DFT results

r²SCAN+rVV10 gives Ruddlesden-Popper Sr4Ti3O10 with 1 Ca for Sr in 2 formula units (stress-free, space group P1) (remark: not checked against measurements) a Δr_max(O) from the ideal site of 0.26 Å.
r²SCAN+rVV10 predicts that rutile-structured TiO2 with Ti-site co-substitution of 3 V and 1 Li per 16-f.u. supercell (lowest-energy configuration found, zero stress, space group P1) (remark: not checked against measurements) has a Δr_max(O) from the ideal site of 0.15 Å.